Computed values

We ran PBEsol (partly with r2SCAN force constants) + T-matrix and Boltzmann transport on N on O's site in ZnInGaO4 (R3m) (ordered model, (3 Ga + 1 Zn)-coordinated O site, charge -1, no free-carrier scattering, 1e20 defects/cm³) (remark: the same calculation in r2SCAN missed its lab check on dopants that give free carriers; the defect's scattering is probably a little low; the real, disordered material conducts heat much less well) and found that its mean defect scattering rate of 0.5 THz phonons is 0.0053 ns⁻¹, its mean defect scattering rate of 1 THz phonons is 0.077 ns⁻¹, its mean defect scattering rate of 1.5 THz phonons is 0.39 ns⁻¹, its mean defect scattering rate of 2 THz phonons is 2.3 ns⁻¹, its mean defect scattering rate of 3 THz phonons is 9.0 ns⁻¹ and its mean defect scattering rate of 4 THz phonons is 16 ns⁻¹.
We ran r2SCAN-D4//ωB97X-D3(BJ) on gaseous MnMe (name: methylmanganese) (remark: a ground state's spin is unsure) and found that its ionisation energy (vertical) is 6.70 eV.
When the gas-phase dissociative electron attachment e⁻ + AlMe(SiH3) → Al(SiH3)⁻ + CH3 is calculated with r2SCAN-D4//ωB97X-D3(BJ) (remark: not checked against measurements), the 0 K thermochemical threshold energy is 1.28 eV.
We ran rev-vdW-DF2 on HI/Ru(0001) (remark: this method missed its lab check; some starts fell apart, so it may be short-lived) and found that its E_ads (negative if bound) is -0.78 eV.
When the reaction Ru(cymene)(chd) → Ru(cymene)* + chd (Ru(cymene)(chd) = (1,3-cyclohexadiene)(p-cymene)ruthenium) on β-Si3N4(0001) surface terminated with 6.0 OH nm⁻² and 6.0 NH nm⁻² (A = 1.50 nm² per cell) is calculated with ωB97M-V//r2SCAN+rVV10 (remark: not checked against measurements; the slab has a lower form), the reaction energy from the separated reactants to the separated products is 2.25 eV.
We ran GGA-PBEsol on Ta_5 cluster on the clean m-HfO2(-111) surface (without surface reaction) (remark: the same calculation in r2SCAN+rVV10 missed its lab check) and found that its energy of the heaped or upright form less the flat-lying form is -1.07 eV.
When a Hf atom (in C6H19AlHfN3O2; bonded to O and 3 N) of the adsorbed product of the step Al-O-H* + Hf(NMe2)4 → Al-O-Hf(NMe2)3* + HNMe2 (earlier: AlMe3 monomer binds at O-H and loses Me as CH4, then H2O replaces the grafted group's Me with OH, releasing CH4 (twice)) on α-cristobalite SiO2(101) with 4.9 single silanols per nm² (coverage 0.61 per nm²) is calculated with r2SCAN on r2SCAN+rVV10 geometries (remark: the product may have lower forms), the net Bader charge of the hafnium atom in the ground state is 2.38 e, the Hf Bader charge (core-hole state, incl. hole charge) is 2.41 e and the ΔN_Bader of the adsorbate (core-hole state minus ground state, overestimates charge transfer) is 0.09.
We ran ωB97M-V without VV10//ωB97X-D3(BJ) on gaseous C2F5 (name: pentafluoroethyl radical) (remark: not checked against measurements) and found that its mean static electronic polarisability is 4.64 Å³.
We ran transition-state theory on rev-vdW-DF2//r2SCAN+rVV10 on the reaction Hf(NMe2)4 → Hf(NMe2)3* + NMe2* (Hf(NMe2)4 = tetrakis(dimethylamido)hafnium) at a full inhibitor layer of bis(dimethylamino)dimethylsilane (bound by SiMe2(NMe2)2 → SiC4H12N* + C2H6N*; 1.3 per nm²) on bare W(110) (1.48 nm² cell, gas at 10 Pa) (remark: not checked against measurements; an unconfirmed saddle; the inhibitors move aside, over an unknown barrier; the product can fall back, so it assumes a further step that takes 1 s; with estimated vibrations) and found that its lg(r_net / s⁻¹) per site, competing pathways excluded, T = 150 °C is -32.5, its lg(r_net / s⁻¹) per site, competing pathways excluded, T = 250 °C is -30.1 and its lg(r_net / s⁻¹) per site, competing pathways excluded, T = 350 °C is -28.4.
When C_B in c-BN (charge -1, atom: B with 3 N at 1.54 Å and 1 C at 1.61 Å, 1.6 Å from the defect) is calculated with r2SCAN ΔSCF (remark: such values missed their lab check, which had only other elements), the B 1s core-level shift (CLS) referenced to the ideal bulk crystal is -1.42 eV, the initial-state term of ΔE_B(B 1s) (defective minus perfect crystal) is -1.08 eV and the screening contribution to the B 1s binding-energy shift with respect to the pristine crystal is -0.34 eV.
When gaseous Hf(NH2)4 (name: tetraamidohafnium) is calculated with binary-encounter-Bethe (BEB) theory on Hartree-Fock orbitals with an ωB97M-V threshold (remark: not checked against measurements; Hartree-Fock's electronic state may differ from DFT's), the total electron ionization cross section at 70 eV is 15.0 Å², the total electron ionization cross section at 100 eV is 14.7 Å², the total electron ionization cross section at 200 eV is 11.8 Å², the total electron ionization cross section at 500 eV is 7.02 Å² and the total electron ionization cross section at 1000 eV is 4.27 Å².
We ran ωB97X-D3(BJ) on gaseous GeBrI2 (name: bromodiiodogermyl radical) and found that its Ge–Br separation is 2.299 Å, its Ge–I distance (center to ligand) is 2.490 Å, its smallest ∠(Br–Ge–I) is 108 deg, its max. bond angle Br-Ge-I is 109 deg and its I–Ge–I angle is 110 deg.
We ran ωB97M-V/C-PCM//B3LYP-D4 with no outer waters and a literature proton hydration energy on the uptake of one H2O molecule by [RuO4](aq) yielding [RuO4(OH)]⁻(aq) plus H⁺(aq) (remark: the same calculation in ωB97M-V/SMD missed its lab check) and found that its acid dissociation constant (pKa) at 25 °C is 21.5.
We ran LC-ωPBE-D3(BJ)/SMD//B3LYP-D4 on the aqueous oxidation of the Si-H bond of Si(AsH2)(SiH3)(OH)-H (a cluster model of silicon with arsenic) by HO2⁻ (multistep oxidation in 1 M etchant with 3 extra explicit solvent waters) (remark: this method missed its lab check) and found that its ΔG of the reactant complex vs. separated reactants (25 °C) is -12.8 kJ/mol, its Gibbs free energy of the first transition state (Si-O bond formation) relative to the separated reactants at 25 °C is 22.1 kJ/mol, its ΔG(separated reactants → intermediate adduct) at 25 °C is 2.5 kJ/mol, its ΔG(TS2) vs. separated reactants (H–O forming, Si–H and O–O breaking, 25 °C) is 87.4 kJ/mol and its Gibbs free energy of the product complex relative to the separated reactants at 25 °C is -454.1 kJ/mol.
We ran r²SCAN on glide on (10-10) with slip vector 1/3[-12-10] in Os (P63/mmc) (3% tensile strain normal to the plane, including the work done against the constant normal stress) (remark: not checked against measurements) and found that its unstable stacking energy, atoms relaxed only perpendicular to the fault plane is 1133 mJ/m², its u_max/u_slip on the γ-line, with relaxation only perpendicular to the slip plane is 0.38 and its τ_max (relaxed only along the normal) is 17.99 GPa.
When polar orthorhombic (Pca21) ZrO2 with Sb on 18.8% of the cation sites and compensating vacancies on 4.69% of the O sites (relaxed lattice parameters and positions (zero stress), one Zr26Sb6O61 SQS, no configurational averaging) is calculated with LDA (remark: not checked against measurements; uncertain, as one strain is very soft), the B_H is 175 GPa and the G_H is 83 GPa.
When the reaction Si-O + H2 → Si-H + H-O of one molecule with one Si-O bond in porous OSG low-k dielectric (SiCOH) with Si:CH3 = 3:2 (represented by Si27C18O45H54) (for the bond that gave the lowest TS in the search) is calculated with PBE0-D3(BJ) on r2SCAN+rVV10 geometries (remark: barely checked against measurements; the glass is a bond-switching model; probably about 0.2 eV too low, to judge by coupled cluster on molecules), the activation barrier ΔE‡ referenced to the molecule's most stable precursor state at the bond is 2.40 eV.
When V_C-As_Si in 4H-SiC (4H polytype, charge 0, spin 1/2, on the hexagonal site of Si and the quasi-cubic site of C, about Cs symmetry, nucleus: As with 3 C at 1.97 to 2.01 Å, part of the defect, 3.07 Å from the atom with the most spin) is calculated with r2SCAN on HSE06 geometries, the quadrupole coupling constant e²qQ/h of ⁷⁵As is -168 MHz and the local spin population from Voronoi analysis is 0.034 electrons.
When the loss of H⁻ from GeH2Cl2 on gas-phase electron attachment to leave neutral GeHCl2 is calculated with PBE0-D3(BJ)//ωB97X-D3(BJ) (remark: not checked against measurements), the 0 K thermochemical threshold energy is 2.68 eV.
We ran optB88-vdW//r2SCAN+rVV10 on the reaction O-[C4H12NSi]* + MoO2Cl2 → O-MoOCl2(O[C4H12NSi])* at a full inhibitor layer of bis(dimethylamino)dimethylsilane (bound by SiMe2(NMe2)2 + H* → SiC4H12N* + C2H7N; 1.8 per nm²), less one molecule per cell, on non-crystalline Al2O3 with 7.2 surface OH groups per square nanometer (A = 1.11 nm² per cell) (remark: not checked against measurements; an unconfirmed saddle; one patch of a glass that a learned potential made; other bonds change too; the slab has a lower form) and found that its E_TS relative to the separated reactants is -0.34 eV and its barrier height measured from the adsorbed state is 1.04 eV.
When the dissociation of adsorbed SiCl2OCH(CH3)2 into adsorbed CH3CH(CH3)O and SiCl2 on Si-terminated C49 TiSi2(021) (lattice parameters a < c < b) is calculated with rev-vdW-DF2, the transition-state O–Si bond length for the bond being broken is 2.36 Å, the abs(ν_imag) at the TS, rigid slab is 105 1/cm, the Bader charge on the adsorbate in the transition state (net) is -0.92 e and the ZPE difference between transition state and initial state is -0.05 eV.
When interstitial O2 in a-InGaZnO with In:Ga:Zn = 1:3:2 (at the edge of a void, where it stays an S = 1 O2 molecule at net charge 0, neither O attached to a metal atom) is calculated with HSE06 (relaxed in HSE06) (remark: a learned potential made the glass; not checked against measurements, and a related check on crystals missed; one site in one model), the U_eff is -0.51 eV.
We ran r2SCAN+rVV10 on the reaction Si2H6(g) → SiH3* + SiH3* (dissociative adsorption; the two halves go to facing atoms of two dimer rows) at whichever two nearby dimer atoms give the lowest path (bare Si and bare Si) on clean Si(001)-2×1 with +3.0% in-plane biaxial strain (A = 2.51 nm² per surface cell) (remark: not checked against measurements; a bare dimer is flat rather than buckled in some state; on this stretched face a flat dimer may be lower) and found that its E_ads before reaction (negative = bound) is -0.62 eV, its reaction energy with the separated reactants as the zero of energy, to the product is -2.53 eV and its reaction energy at the most stable site found, from separated reactants to product is -2.67 eV.
We ran rev-vdW-DF2 on surface decomposition of CH3C(O)CHC(CH2)O* to CH3C(O)CHC(CH)O* + H* on the Si termination of CoSi2(111) (remark: this method missed its lab check; the surface itself rearranges) and found that its forward barrier E_a,fwd, referenced to the adsorbed reactant is 0.87 eV.